First-principles data

Crystal & Symmetry & Functional & Result \\
\hline
Ca$_{3}$GaN$_{3}$ & Cmcm & hybrid DFT (HSE06) & computed E$_{g}$ (direct) 1.34 eV; computed E$_{gap}$ with SO coupling 1.34 eV \\
Tl2ReCl4F2 & C2/m & r²SCAN+rVV10 & size of the spin moment per rhenium atom with spin-orbit interaction included 1.32 Bohr magnetons \\
Ca$_{4}$Al$_{2}$Sn$_{5}$ & P2/m & DFT (r2SCAN) & nearest-neighbour spacing d(Al–Al) 2.48 Å; d$_{NN}$(Al–Sn) 2.66 Å; nearest-neighbour spacing d(Sn–Sn) 2.87 Å; d$_{NN}$(Ca–Sn) 3.32 Å \\
brownmillerite Ca$_{2}$Co$_{2}$O$_{5}$ & Pbcm & r²SCAN+U & plasma frequency 1.40 eV; rms electron group velocity at E$_{F}$ 3.24 ×10⁵ m/s; λ × ρ$_{0}$ 90.7 ×10⁻¹⁶ Ω m²; smallest principal plasma frequency 1.20 eV; largest principal plasma frequency 1.54 eV; ρ$_{0λ}$ along the best axis 86.4 ×10⁻¹⁶ Ω m² \\